Simulation summary

r2SCAN+D3(BJ) gives tetragonal Sc2TaVO8 in I-4, no. 82 a me* of 3.42 m_0.

PBE predicts that a sheet of hafnium disulphide has a me* of 0.44 m_0.

PBE gives monoclinic soda ash in C2/m, no. 12 ((010) plane strained biaxially by +1%) a me* of 0.61 m_0.

GLLB-SC predicts that trigonal Cd2ZnS2Se in P3m1, no. 156 has a me* of 0.15 m_0.

PBE predicts that rutile NiF2 in P42/mnm (-0.8% biaxial strain in the (001) plane) has a me* of 2.15 m_0.

vdW-DF predicts that trigonal In2Ga2SSe3 in P3m1, no. 156 ((0001) plane strained biaxially by -3%) has a me* of 0.14 m_0.

PBEsol predicts that GaFe3O6 in R3 (on the lattice of InFe3O6) (remark: doubtful) has a me* of 2.88 m_0.

PBE gives MgZn3Te4 in P3m1 (on the lattice of CdZn3Te4) a me* of 0.09 m_0.